compound  symmetry  functional  max. principal optical refractive index extrapolated to zero photon energy  WDD single-effective-oscillator energy Eo [eV]
CaPbTe2  #123  r2SCAN+rVV10 with the gap of HSE06, with independent particles  3.65  2.8
orthorhombic aluminum molybdate  -  r2SCAN with the gap of HSE06, with independent particles  1.89  8.5